First-principles data

optB88-vdW//rev-vdW-DF2 gives the reaction HI* → H* + I* on Mo(110) precovered with 12.5 CO per nm² (1.12 nm² cell) (remark: not checked against measurements) a reaction energy (each species adsorbed separately) of -0.83 eV. DD-r²SCAN predicts that a Hf-for-Mg substitution in periclase (magnesium oxide) (spin magnetic moments of 1 and 2 μB in charge states +1 and 0, respectively) (remark: such values missed their lab check) has a vertical photoionization energy (electron release from charge 0) of 2.42 eV and a vertical emission energy if radiative (hole capture at charge 0) of 6.20 eV. PBEsol ΔSCF on r²SCAN+rVV10 geometries gives a surface Zn atom (bonded to 4 O; 1.3 Å below the adsorbate-free surface's top heavy atom; one of 3 alike) beside intact adsorbed SiHCl3 on hydroxylated wurtzite ZnO(0001) (5.6 bridging OH/nm²) (at a coverage of 0.92/nm²) (remark: its lab check passed, but had no case like this; the slab has an unscreened polarization field; the slab's own field lowers the top's lines by roughly 0.2 eV against the substrate's; at best metastable, as a reacted form is lower; a bond of the surface opens) a core-level Zn 2p3/2 binding-energy shift (relative to the substrate's own line) of 0.54 eV. HSE gives a substitutional B atom in t-tellurium (remark: an unsure finite-size correction; spin-orbit coupling matters here, and is left out; a charge may not be stable; this method missed its lab check) a transition level below conduction band (-1/-3) of 0.22 eV.